Calculated properties

DFT (r2SCAN) gives a Ni-for-Rh substitution (14-fold site) in Mg5Rh4Bi in P4/mmm (1 out of 16) a ΔE_sub of 0.63 eV.